When nitrogen substituting for oxygen in amorphous InGaZnO4 with a low density of 5.53 g/cm³ (O site with d(O–Ga) = 1.86 Å, d(O–Zn) = 1.96 Å, d(O–In) = 2.11 Å in the defect-free cell) is calculated with HSE06 (remark: a learned potential made the glass; not checked against measurements, and a related check on crystals missed; the RPA puts such levels lower in energy; one site in one model), the transition level below conduction band (+1/-1) is 0.87 eV.